monoclinic Fe<sub>2</sub>Pt<sub>2</sub>Ni<sub>5</sub> [C2/m] by r²SCAN -> energy of formation -0.09 eV/atom
rhombohedral In<sub>5</sub>Sn [R32] by BEEF-vdW (remark: doubtful: it includes the strain energy of another functional's geometry) -> energy of formation 0.06 eV/atom
orthorhombic Pt<sub>6</sub>Cu<sub>5</sub>As [Immm] by r²SCAN -> energy of formation -0.20 eV/atom
In2MnHf2S6 [C2/m] by r²SCAN -> energy of formation -1.29 eV/atom
rhombohedral In<sub>3</sub>Bi<sub>3</sub>Se<sub>7</sub>S [R3m] by r²SCAN -> energy of formation -0.47 eV/atom
rhombohedral Al<sub>2</sub>PAs [R-3m] by LDA (remark: doubtful: it includes the strain energy of another functional's geometry) -> energy of formation -0.32 eV/atom
monoclinic Zr<sub>4</sub>PdPt<sub>3</sub>Ge<sub>4</sub> [Pm] by r²SCAN -> energy of formation -1.05 eV/atom
tetragonal Ba<sub>2</sub>Sr<sub>2</sub>Zn [I4/mmm] by SOGGA (remark: doubtful: it includes the strain energy of another functional's geometry) -> energy of formation -0.03 eV/atom
orthorhombic NbPtSi [Pnma] by LDA (remark: doubtful: it includes the strain energy of another functional's geometry) -> energy of formation -0.85 eV/atom
Sc8Pd4AgHgIn2 [P2/m] by HSE06 (remark: doubtful: it includes the strain energy of another functional's geometry) -> energy of formation -0.72 eV/atom
trigonal Nb<sub>2</sub>CSe<sub>2</sub> [P-3m1], 2D sheet, 1L nanosheet by rVV10 -> energy of formation -0.70 eV/atom
tetragonal Sc<sub>2</sub>Zr<sub>2</sub>Ag [I4/mmm] by GGA-PBEsol -> energy of formation -0.12 eV/atom